{"formula": "CrOCl2⁺ formation from gas-phase CrOCl3 (e⁻ + CrOCl3 → CrOCl2⁺ + Cl + 2e⁻)", "xc": "r2SCAN-D4//ωB97X-D3(BJ)", "remark": "not checked against measurements", "thermochemical threshold at 0 K [eV]": 12.77}
{"formula": "gas-phase dissociative ionization e⁻ + GaEt2 → GaEt + C2H5⁺ + 2 e⁻", "xc": "ωB97M-V//ωB97X-D3(BJ)", "remark": "not checked against measurements", "thermochemical threshold at 0 K [eV]": 9.19}
{"formula": "gas-phase dissociative ionization e⁻ + Zr(CH2tBu)Cl3 → Zr(CH2tBu)Cl2⁺ (rearranged) + Cl + 2 e⁻", "xc": "PBE0-D3(BJ)//ωB97X-D3(BJ)", "remark": "not checked against measurements", "thermochemical threshold at 0 K [eV]": 11.29}
{"formula": "gas-phase ion-pair formation e⁻ + AgCl(CNMe) → AgCl⁻ + CNMe⁺ + e⁻", "case": "CNMe: methyl isocyanide", "xc": "ωB97M-V//ωB97X-D3(BJ)", "remark": "not checked against measurements", "thermochemical threshold at 0 K [eV]": 11.55}
{"formula": "dissociative electron ionisation of an isolated PH(NH2) molecule giving neutral P(NH2), H⁺ and 2 outgoing electrons", "xc": "r2SCAN-D4//ωB97X-D3(BJ)", "remark": "not checked against measurements; a structure keeps a stray imaginary mode; a ground state's spin is unsure", "thermochemical threshold at 0 K [eV]": 16.78}
{"formula": "gas-phase dissociative ionization e⁻ + InMe(OiPr) → In(OiPr)⁺ + CH3 + 2 e⁻", "xc": "PBE0-D3(BJ)//ωB97X-D3(BJ)", "remark": "not checked against measurements", "thermochemical threshold at 0 K [eV]": 8.74}
{"formula": "dissociation of an isolated RhCl2(NH2) molecule into RhCl(NH2) and Cl⁻ upon capture of a free electron", "xc": "B2GP-PLYP-D3(BJ)//ωB97X-D3(BJ)", "remark": "not checked against measurements; a ground state's spin is unsure", "thermochemical threshold at 0 K [eV]": -0.50}
{"formula": "the gas-phase dissociative electron attachment e⁻ + GeF4(OMe2) → GeF3(OMe2)⁻ (as loosely held pieces) + F", "xc": "ωB97M-V//ωB97X-D3(BJ)", "remark": "not checked against measurements", "thermochemical threshold at 0 K [eV]": 1.55}
{"formula": "gas-phase CF3⁺ formation via e⁻ + Al(CF3)Cl → AlCl + CF3⁺ + 2e⁻", "xc": "PBE0-D3(BJ)//ωB97X-D3(BJ)", "remark": "not checked against measurements", "thermochemical threshold at 0 K [eV]": 10.37}
{"formula": "gas-phase dissociative ionization e⁻ + BCl2(NMe2) → BCl(NMe2) + Cl⁺ + 2 e⁻", "xc": "CCSD(T)//ωB97X-D3(BJ)", "remark": "not checked against measurements", "thermochemical threshold at 0 K [eV]": 18.02}
{"formula": "gas-phase ion-pair formation e⁻ + HfCp(OH)3 → Hf(OH)3⁺ + Cp⁻ + e⁻", "xc": "PBE0-D3(BJ)//ωB97X-D3(BJ)", "remark": "not checked against measurements", "thermochemical threshold at 0 K [eV]": 8.71}
{"formula": "gas-phase ion-pair formation e⁻ + SiMe → Si⁺ + CH3⁻ + e⁻", "xc": "ωB97M-V//ωB97X-D3(BJ)", "remark": "not checked against measurements", "thermochemical threshold at 0 K [eV]": 10.87}